Q: What does binary-encounter-Bethe (BEB) theory on Hartree-Fock orbitals with an ωB97M-V threshold give for gaseous BMe2(tBu) (name: (tert-butyl)dimethylborane) (remark: not checked against measurements)?
A: The Maxwellian electron-impact ionization rate coefficient at Te = 2 eV is 2.8e-16 m³/s, the Maxwellian electron-impact ionization rate coefficient at Te = 3 eV is 2.7e-15 m³/s, the Maxwellian electron-impact ionization rate coefficient at Te = 5 eV is 2e-14 m³/s and the Maxwellian electron-impact ionization rate coefficient at Te = 10 eV is 1.2e-13 m³/s.

Q: What does binary-encounter-Bethe (BEB) theory on G0W0 levels//ωB97X-D3(BJ) give for gaseous GeCl2(CO) (name: carbonyldichlorogermanium) (remark: not checked against measurements)?
A: The Maxwellian electron-impact ionization rate coefficient at Te = 2 eV is 3.2e-16 m³/s, the Maxwellian electron-impact ionization rate coefficient at Te = 3 eV is 2.8e-15 m³/s, the Maxwellian electron-impact ionization rate coefficient at Te = 5 eV is 1.9e-14 m³/s and the Maxwellian electron-impact ionization rate coefficient at Te = 10 eV is 9.8e-14 m³/s.

Task: estimate the binary-encounter-Bethe (BEB) theory on G0W0 levels//ωB97X-D3(BJ) result for gaseous GaMeI2 (name: diiodo(methyl)gallium) (remark: not checked against measurements).
Answer: Maxwellian electron-impact ionization rate coefficient at Te = 2 eV 8.4e-16 m³/s, Maxwellian electron-impact ionization rate coefficient at Te = 3 eV 6.1e-15 m³/s, Maxwellian electron-impact ionization rate coefficient at Te = 5 eV 3.4e-14 m³/s and Maxwellian electron-impact ionization rate coefficient at Te = 10 eV 1.5e-13 m³/s

Q: What does binary-encounter-Bethe (BEB) theory on G0W0 levels//ωB97X-D3(BJ) give for gaseous WEtF5 (name: ethylpentafluorotungsten) (remark: not checked against measurements)?
A: The Maxwellian electron-impact ionization rate coefficient at Te = 2 eV is 9e-17 m³/s, the Maxwellian electron-impact ionization rate coefficient at Te = 3 eV is 1.1e-15 m³/s, the Maxwellian electron-impact ionization rate coefficient at Te = 5 eV is 1.1e-14 m³/s and the Maxwellian electron-impact ionization rate coefficient at Te = 10 eV is 7.6e-14 m³/s.